Simulation summary

According to optB88-vdW//r2SCAN+rVV10, bis(ethylcyclopentadienyl)ruthenium adsorbed on a full inhibitor layer of (dimethylamino)trimethylsilane (bound by SiMe3(NMe2) → SiC5H14N* + ½ H2; 1.9 per nm²) on bare Cu(110) (1.08 nm² cell) (remark: not checked against measurements) has an adsorption energy for molecular (undissociated) adsorption, negative if favorable of -1.00 eV.
At the transition-state theory on rev-vdW-DF2//r2SCAN+rVV10 level, bis(ethylbenzene)molybdenum adsorbed on hydroxylated α-cristobalite SiO₂(101) (4.9 single silanols/nm²) (A = 1.63 nm², P = 10 Pa) (remark: not checked against measurements) shows a log10 θ_eq of the intact molecule at 250 °C, neglecting reactions of -6.7.
At the rev-vdW-DF2//r2SCAN+rVV10 level, the reaction O-H* + MoO2Cl2 → O-MoO2Cl* + HCl at a full inhibitor layer of bis(dimethylamino)dimethylsilane (bound by SiMe2(NMe2)2 + H* → SiC4H12N* + C2H7N; 2.0 per nm²), less one molecule per cell, on amorphous MoO₃ with 4.1 × 10¹⁴ OH/cm² (model of Mo native oxide) (lateral cell area: 1.46 nm²) (remark: not checked against measurements; one patch of a glass that a learned potential made) shows a TS energy relative to separated reactants of -0.20 eV, an activation energy E_a referenced to the adsorbed state of 0.37 eV, a TS energy on the inhibited surface relative to that on the uninhibited surface, each at its best site of -0.37 eV, a reaction energy with the products still adsorbed, referenced to the separated reactants of -0.56 eV and an energy of the separated products relative to the separated reactants of -0.30 eV.
According to transition-state theory on rev-vdW-DF2//r2SCAN+rVV10, MoO2Cl2 adsorbed on a full inhibitor layer of aniline (bound by aniline → C6H6N* + ½ H2; 3.5 per nm²), less one molecule per cell, on W(110), with half a layer of O in threefold hollows (2×1) (1.70 nm² cell, gas at 10 Pa) (remark: not checked against measurements; with estimated vibrations) has a log10 θ_eq of the intact molecule at 400 °C, neglecting reactions of 0.0.
According to transition-state theory on rev-vdW-DF2//r2SCAN+rVV10, the reaction N-H* + HfCl4 → N-HfCl3* + HCl at a full inhibitor layer of butanethiol (bound by BuSH + NH2* → C4H9S* + NH3; 3.4 per nm²), less one molecule per cell, on silicon (100)-(2×1) surface in which every dimer carries one NH₂ group and one hydrogen atom (NH₂ always on the same side of the row) (A = 1.18 nm², P = 10 Pa) (remark: not checked against measurements; from a constrained structure, not a true saddle; with estimated vibrations) has a lg(r_net / s⁻¹) per site, competing pathways excluded, T = 150 °C of -3.4, a lg(r_net / s⁻¹) per site, competing pathways excluded, T = 250 °C of -2.1 and a lg(r_net / s⁻¹) per site, competing pathways excluded, T = 350 °C of -1.7.
According to transition-state theory on rev-vdW-DF2//r2SCAN+rVV10, H2 adsorbed on amorphous HfO₂ surface with an OH density of 6.7 nm⁻² and chemisorbed O-Ru(C₆H₆)(chd·H)* formed when Ru(C₆H₆)(chd) reacts at O-H* with H transferred to the chd ligand (lateral cell area: 1.19 nm²) (remark: not checked against measurements; one patch of a glass that a learned potential made) has a k_B T² d ln k_des/dT for molecular desorption at 250 °C of 0.04 eV, a log10 of the molecular desorption rate constant in s⁻¹ at 150 °C of 12.3, a log10 of the molecular desorption rate constant in s⁻¹ at 250 °C of 12.4, a log10 of the molecular desorption rate constant in s⁻¹ at 350 °C of 12.5 and a log10 of the molecular desorption rate constant in s⁻¹ at 450 °C of 12.5.
According to transition-state theory on rev-vdW-DF2//r2SCAN+rVV10, tris(acetylacetonato)rhodium adsorbed on a full inhibitor layer of aniline (bound by aniline → C6H6N* + ½ H2; 1.9 per nm²) on bare Ru(0001) surface (A = 1.57 nm², P = 10 Pa) (remark: not checked against measurements; with estimated vibrations) has a log10 θ_eq of the intact molecule at 250 °C, neglecting reactions of -7.9.
At the RPBE//r2SCAN+rVV10 level, the reaction C2F3O* + H2 → C2HF3O + H* at a full inhibitor layer of CF3COOH (bound by CF3COOH → C2OF3* + O* + ½ H2; 3.9 per nm²) on bare Mo(110) surface (lateral cell area: 1.54 nm²) (remark: r2SCAN+rVV10 missed its lab check on layers' densities and losses) shows a reaction energy with the products still adsorbed, referenced to the separated reactants of -0.22 eV, an energy of the separated products relative to the separated reactants of 0.06 eV and a desorption energy E_des of the gas-phase product of 0.29 eV.
According to r2SCAN+rVV10, the reaction Ru(acac)2(CO)2 → C12H13O6Ru* + H* (by C-H scission, with the H going to the surface's N; Ru(acac)2(CO)2 = bis(acetylacetonato)dicarbonylruthenium) on clean TiN (100) facet (lateral cell area: 1.78 nm²) (remark: not checked against measurements) has a reaction energy to the adsorbed products relative to the separated reactants (annealed surface) of -2.98 eV.
According to optB88-vdW//r2SCAN+rVV10, the reaction MoO2Cl2 → MoO2Cl* + Cl* at a full inhibitor layer of acetic acid (bound by AcOH → C2H3O2* + ½ H2; 7.2 per nm²), less one molecule per cell, on bare Pt(111) surface (lateral cell area: 1.67 nm²) (remark: not checked against measurements; an inhibitor lifts off the surface, over an unknown barrier; includes a rearrangement of the surface; the inhibitors move aside, over an unknown barrier; the top may be a constrained point on the way into the layer) has a TS energy relative to separated reactants of -0.56 eV and a TS energy on the inhibited surface relative to that on the uninhibited surface, each at its best site of 0.55 eV.
At the optB88-vdW//r2SCAN+rVV10 level, MoCl5 adsorbed on a full inhibitor layer of phenylphosphonic acid (bound by PhPO3H2 + OH* → PC6H6O3* + H2O; 3.6 per nm²), less one molecule per cell, on a-Al₂O₃ slab with 7.2 surface OH per nm² (lateral cell area: 1.11 nm²) (remark: not checked against measurements; one patch of a glass that a learned potential made; the reference layer relaxed to a lower form; the slab has a lower form) shows an adsorption energy for molecular (undissociated) adsorption, negative if favorable of -1.19 eV.
At the transition-state theory on r2SCAN+rVV10 level, tricarbonyl(2,3-dimethylbutadiene)ruthenium adsorbed on amorphous Si₃N₄ functionalized with fluorine at 4.3 atoms/nm² and NH at 4.3 groups/nm² (A = 1.16 nm², P = 10 Pa) (remark: not checked against measurements; one patch of a glass that a learned potential made; the slab has a lower form) shows a log10 θ_eq of the intact molecule at 250 °C, neglecting reactions of -7.2.
At the transition-state theory on optB88-vdW//r2SCAN+rVV10 level, the reaction [C4H11O3P]* + Ru(tmm)(CO)3 → [C4H11O3P]Ru(tmm)(CO)2* + CO (Ru(tmm)(CO)3 = tricarbonyl(trimethylenemethane)ruthenium) at a full inhibitor layer of butylphosphonic acid (bound by BuPO3H2 + OH* → PC4H10O3* + H2O; 3.8 per nm²) on disordered RuO2 layer on Ru(0001), with 3.8 OH per nm² (a model of ruthenium's native oxide) (1.57 nm² cell, gas at 10 Pa) (remark: not checked against measurements; its electronic state is in doubt; one patch of a glass that a learned potential made; with estimated vibrations) shows a lg(r_net / s⁻¹) per site, competing pathways excluded, T = 150 °C of -13.6, a lg(r_net / s⁻¹) per site, competing pathways excluded, T = 250 °C of -11.2 and a lg(r_net / s⁻¹) per site, competing pathways excluded, T = 350 °C of -9.5.
At the r2SCAN+rVV10 level, the reaction Ru(acac)2* + H2 → RuH(acac)* + Hacac on amorphous WO3 with 4.1 OH per nm² (a model of tungsten's native oxide), carrying the product of O-H* + Ru(acac)3 → O-Ru(acac)2* + Hacac (lateral cell area: 1.46 nm²) (remark: not checked against measurements; an approximate top, which may be no true saddle; an unconfirmed saddle; one patch of a glass that a learned potential made; the precursor's own reaction is doubtful) shows an activation energy E_a referenced to the adsorbed state of 1.44 eV and a TS energy relative to separated reactants of 1.34 eV.
According to transition-state theory on rev-vdW-DF2//r2SCAN+rVV10, the reaction Ru(C5H5)Et(CO)* + H2 → Ru(C5H5)Et(CO)(H2) (which leaves the surface, with the co-reactant's H-H bond parted) on AlN(0001), with NH2 on three in four of the top Al atoms and NH3 on the rest, carrying the product of RuCpEt(CO)2 → Ru(C5H5)Et(CO)* + CO (A = 1.00 nm², P = 10 Pa) (remark: not checked against measurements; the polar slab has an unscreened field; the precursor's own reaction is doubtful) has a log k (base 10, k in s⁻¹) for the surface reaction from the adsorbed state at 250 °C of 6.2.
According to transition-state theory on r2SCAN+rVV10, the reaction [C4H9O3P]H* + MoCl5 → [C4H9O3P]MoCl4* + HCl at a full inhibitor layer of butylphosphonic acid (bound by BuPO3H2 → PC4H10O3* + H*; 2.8 per nm²) on OH-covered wurtzite CoO(0001) (5.7 bridging OH/nm²) as a model for the native oxide on Co (A = 1.40 nm², P = 10 Pa) (remark: not checked against measurements; a chelated product may be lower; an unconfirmed saddle; its electronic state is in doubt; with estimated vibrations) has a log10(k_rev/s⁻¹) at 400 °C of 12.8.
According to transition-state theory on optB88-vdW//r2SCAN+rVV10, bis(cyclopentadienyl)ruthenium adsorbed on rutile SnO₂(110) with 4.7 nm⁻² terminal OH and 4.7 nm⁻² bridging OH (A = 1.29 nm², P = 10 Pa) (remark: not checked against measurements; an electron probably moves on adsorption; sensitive to the slab's thickness) has a log10 θ_eq of the intact molecule at 250 °C, neglecting reactions of -5.1.
According to r2SCAN+rVV10, the reaction Mo(NtBu)2(NMe2)2 → C12H29MoN4* + H* (by C-H scission; Mo(NtBu)2(NMe2)2 = bis(tert-butylimido)bis(dimethylamido)molybdenum) on bare Co(0001) (1.47 nm² cell) (remark: not checked against measurements) has a reaction energy with the products still adsorbed, referenced to the separated reactants of -2.93 eV.
At the rev-vdW-DF2//r2SCAN+rVV10 level, the reaction HfCp(NMe2)3 → Hf(C5H5)(NMe2)2* + NMe2* (HfCp(NMe2)3 = (cyclopentadienyl)tris(dimethylamido)hafnium) on bare WC(0001), ending in W (0.88 nm² cell) (remark: r2SCAN+rVV10 missed its lab check on barriers; crowded by its periodic images) shows an activation energy E_a referenced to the adsorbed state of 0.93 eV and a TS energy relative to separated reactants of -2.23 eV.
According to r2SCAN+rVV10, MoOCl4 adsorbed on hydroxylated wurtzite ZnO(0001), with 5.6 bridging OH per nm² (1.08 nm² cell) (remark: not checked against measurements; a lower, reacted state exists; includes a rearrangement of the surface; the polar slab has an unscreened field) has an adsorption energy for molecular (undissociated) adsorption, negative if favorable of -3.56 eV.
According to transition-state theory on rev-vdW-DF2//r2SCAN+rVV10, MoCl5 adsorbed on a full inhibitor layer of aniline (bound by aniline → C6H6N* + H*; 3.6 per nm²), less one molecule per cell, on bare CoSi₂(111) slab with a Si-Co-Si top trilayer (lateral cell area: 1.10 nm²) (remark: not checked against measurements; with estimated vibrations) has a k_B T² d ln k_des/dT for molecular desorption at 400 °C of 1.71 eV, a log10 of the molecular desorption rate constant in s⁻¹ at 250 °C of 2.4, a log10 of the molecular desorption rate constant in s⁻¹ at 400 °C of 6.1 and a log10 of the molecular desorption rate constant in s⁻¹ at 550 °C of 8.4.
According to transition-state theory on r2SCAN+rVV10, the reaction butanal → butanal* (bound by its C and its O, with one of the surface's OH pulled off it and onto the C) on Cu₂O(100) slab with 5.6 bridge-bonded OH per nm² (native Cu oxide model) (A = 1.43 nm², P = 10 Pa) (remark: this method missed its lab check on sticking probabilities; the product can fall back, so it assumes a further step that takes 1 s) has a lg(r_net / s⁻¹) per site, competing pathways excluded, T = 150 °C of -4.5, a lg(r_net / s⁻¹) per site, competing pathways excluded, T = 250 °C of -6.4, a lg(r_net / s⁻¹) per site, competing pathways excluded, T = 350 °C of -7.7 and a lg(r_net / s⁻¹) per site, competing pathways excluded, T = 450 °C of -8.6.